Relaxed structures from a DFT study of the aqueous cleavage of the Ge-F bond of Ge(OH)3-F by H3PO4; 3 further explicit waters

They can include metastable forms and fragments. Learned potentials proposed many of the starting structures.

The products' complex (1 F, 1 Ge, 12 H, 10 O and 1 P atoms, singlet), relaxed in B3LYP-D4 in a continuum of water:
25
pbc="F F F"
O -2.045 -1.578 -1.395
Ge -0.374 -1.308 -0.88
O 0.475 -2.795 -0.519
O 0.566 -0.366 -2.054
F 2.373 -2.301 1.323
O -0.556 -0.456 0.68
P -0.668 0.989 1.294
O -2.181 1.28 1.519
O -0.222 2.006 0.176
O 0.125 1.073 2.546
O -3.722 0.401 -0.334
O 2.215 1.353 -0.605
O 2.586 0.032 1.783
H -2.132 -1.86 -2.322
H 1.19 -2.655 0.152
H 1.881 0.718 -1.277
H 2.833 1.945 -1.06
H 0.024 0.289 -2.529
H 0.733 1.897 -0.121
H -2.812 0.964 0.771
H -3.903 1.073 -1.01
H 2.605 0.506 0.915
H -3.207 -0.3 -0.795
H 2.456 -1.272 1.528
H 1.76 0.365 2.211

An intermediate (1 F, 1 Ge, 12 H, 10 O and 1 P atoms, singlet), relaxed in B3LYP-D4 in a continuum of water:
25
pbc="F F F"
O -1.005 1.603 0.893
Ge 0.192 1.607 -0.457
O -0.335 1.097 -2.093
O 1.934 1.901 -0.128
F -0.115 3.39 -0.809
O 0.506 -0.278 -0.103
P 0.397 -1.227 1.085
O -0.11 -2.623 0.681
O -0.589 -0.606 2.137
O 1.769 -1.497 1.746
O -2.297 -0.822 -2.344
O -2.311 -2.729 -0.477
O 3.287 0.514 1.756
H -1.284 2.497 1.151
H -0.882 0.318 1.854
H 2.143 2.845 -0.217
H -0.585 1.873 -2.622
H -1.576 -0.154 -2.25
H 2.857 1.077 1.059
H -2.319 -2.006 -1.168
H -2.174 -1.206 -3.226
H -3.04 -2.524 0.13
H -1.061 -2.666 0.209
H 2.428 -0.684 1.779
H 4.17 0.301 1.414
